DFT results

* Ba1 Ca1 Zn1 [C2/m]: LDA (remark: doubtful: it includes the strain energy of another functional's geometry) formation energy per atom 0.0 eV per atom